## monoclinic HfO2 [P2_1/c], vacancy–hydrogen complex (V_Hf–H_i), charge -1, at a 3-fold site of O, C1 symmetry
r²SCAN results
remark: the structure may be metastable in r2SCAN; the structure changed as it relaxed
length of the defect's H-O bond: 0.972 Å
H···O distance from the defect H atom to the nearest acceptor it points toward: 2.232 Å
O–O bond length at the defect: 1.469 Å
total spin magnetic moment: 0 μB

## monoclinic InGaZnO4 [P2/m], lithium–hydrogen complex (Li_Zn–H_i), Ga and Zn ordered in rows, charge 0, C1 symmetry
RPBE at r2SCAN's lattice results
length of the defect's H-O bond: 1.013 Å
H···O distance from the defect H atom to the nearest acceptor it points toward: 1.614 Å
length of the defect's Li-H bond: 1.799 Å

## monoclinic Ga2O3, calcium–hydrogen complex (Ca_Ga–H_i), charge 0, at a 6-fold site of Ga, C1 symmetry
RPBE at r2SCAN's lattice results
defect bond length d_H-O from a single-k-point calculation in the 80-site supercell: 1.020 Å
H···O distance from the defect's H to the nearest acceptor it faces (80-site supercell, single k-point): 1.542 Å

## rutile SnO2 [P4_2/mnm], indium–hydrogen complex (In_Sn–H_i), charge 0, C1 symmetry
RPBE at r2SCAN's lattice results
length of the defect's H-O bond: 0.997 Å
H···O distance from the defect H atom to the nearest acceptor it points toward: 1.873 Å